DFT results

When Y on Si's site in 4H-SiC [P63mc] (on the quasi-cubic site of Si, net spin 0 μB at charge +1 and 1 μB at charge 0) is calculated with DD-r²SCAN (remark: the spin is unsure; may be a broken-symmetry spin state), the mass-weighted atomic displacement between the relaxed +1 and 0 charge states is 1.58 amu^½ Å and the max. atomic displacement, +1/0 is 0.15 Å. We ran r2SCAN meta-GGA on the Oᵢ–In_Si pair in c-Si (total magnetic moment 1 μB for q = 0 and 0 μB for q = -1) (remark: the pair isn't bound at some charges) and found that its mass-weighted atomic displacement between the relaxed 0 and -1 charge states is 4.63 amu^½ Å and its max. atomic displacement, 0/-1 is 0.90 Å.